Simulation summary

Si dangling bond (backed by three N) near the interface of SiO2 on Si3N4, d_int = 6.8 Å (in a-Si3N4, from interface #1) / r2SCAN (remark: one site in one model; shallow levels aren't counted; a lower state of another sort isn't counted) / stable charge state at the a-Si3N4 VBM 1 e / stable charge state at the CBM of amorphous Si3N4 -1 e